Computed values

orthorhombic KC2Sb (space group Immm, No. 71), single oxygen impurity atom | DFT-r2SCAN | ΔH_sol(O on C site) 2.90 eV | enthalpy of solution of O substituting for C at the solubility limit 5.98 eV | relaxation volume of O on the C site -0.3 Å3